Task: estimate the r2SCAN result for Cr2GaN (space group P63/mmc).
Answer: spectral position of the reflectivity minimum 410 nm and minimum reflectance of the dip 43 %

Q: What does r2SCAN give for Y2MgMnC (space group P4/mmm)?
A: The spectral position of the reflectivity minimum is 630 nm and the minimum reflectance of the dip is 41 %.

Q: What does r2SCAN give for Sr2MgPt4Sb3 (space group P-4m2)?
A: The spectral position of the reflectivity minimum is 410 nm and the minimum reflectance of the dip is 36 %.

Q: What does r2SCAN give for V3Ru2Rh (space group P4/mmm)?
A: The spectral position of the reflectivity minimum is 500 nm and the minimum reflectance of the dip is 54 %.

Task: estimate the r2SCAN result for CaGa3Ni (space group No. 63).
Answer: spectral position of the reflectivity minimum 410 nm and minimum reflectance of the dip 49 %

Task: estimate the r2SCAN result for Sr2AuZn3 (space group Fmmm).
Answer: spectral position of the reflectivity minimum 590 nm and minimum reflectance of the dip 60 %

Task: estimate the r2SCAN result for La2Pd2Al (space group C2/c).
Answer: spectral position of the reflectivity minimum 400 nm and minimum reflectance of the dip 38 %

Q: What does r2SCAN give for C2InNb4Zn (space group No. 187)?
A: The spectral position of the reflectivity minimum is 540 nm and the minimum reflectance of the dip is 45 %.

Q: What does r2SCAN give for AsBi3Ni18S16 (space group No. 139)?
A: The spectral position of the reflectivity minimum is 700 nm and the minimum reflectance of the dip is 53 %.

Q: What does r2SCAN give for Rh2SbSc (space group No. 123)?
A: The spectral position of the reflectivity minimum is 700 nm and the minimum reflectance of the dip is 47 %.

Q: What does r2SCAN give for Cu3In (space group No. 59)?
A: The spectral position of the reflectivity minimum is 480 nm and the minimum reflectance of the dip is 38 %.

Task: estimate the r2SCAN result for AsHf2PS2 (space group No. 44).
Answer: spectral position of the reflectivity minimum 720 nm and minimum reflectance of the dip 33 %